DD-RSH-CAM run on rhombohedral BaTiO3, Ir at the Ti position (IrTi) finished: Ir–O nearest-neighbour bond length for charge +4 = 1.84 Å, displacement of Ir from the lattice site in charge state +4 = 0.13 Å, Ir–O nearest-neighbour bond length for charge +3 = 1.86 Å, displacement of Ir from the lattice site in charge state +3 = 0.17 Å, Ir–O nearest-neighbour bond length for charge +2 = 1.88 Å, displacement of Ir from the lattice site in charge state +2 = 0.21 Å